Calculated properties

ZrW4Ti3Si8 [Pm]; DFT (LDA) (remark: doubtful: it includes the strain energy of another functional's geometry); formation enthalpy -0.44 eV per atom
CaIn2Se4 (calcium indium selenide) [I-42m]; DFT-PBE; formation enthalpy -0.89 eV per atom
intermetallic RhCu3Al8 [C2]; MACE-MPA-0 (machine-learned potential); formation enthalpy -0.32 eV per atom
CoBi2GeO6 [R3]; DFT-PBE (remark: doubtful: it includes the strain energy of another functional's geometry); formation enthalpy -1.12 eV per atom
In3AlP3As [Pmmm]; PET-MAD-S 1.6 (machine-learned potential); formation enthalpy -0.14 eV per atom
tungsten triselenide [P4/ncc]; PBE+D3(BJ); formation enthalpy -0.02 eV per atom
LiAlTe2 [Amm2]; PBE+D3(BJ); formation enthalpy -0.48 eV per atom
MgTe [F-43m]; PET-OMat-S (machine-learned potential); formation enthalpy -0.88 eV per atom; vs observed: MgTe (phase not stated): formation enthalpy -209.3 kJ/mol (298.15 K)
La5YO9 (lanthanum yttrium oxide) [P3m1]; DFT-PBE; formation enthalpy -3.45 eV per atom
MgC6 (magnesium carbide) [P6/mmm]; PET-OMat-S (machine-learned potential); formation enthalpy 0.08 eV per atom
ordered ZnSe0.5Te0.5 [P-4m2]; PET-OMat-S (machine-learned potential); formation enthalpy -0.57 eV per atom
TaNbC (tantalum niobium carbide) [P2/m]; PET-OMat-S (machine-learned potential); formation enthalpy -0.57 eV per atom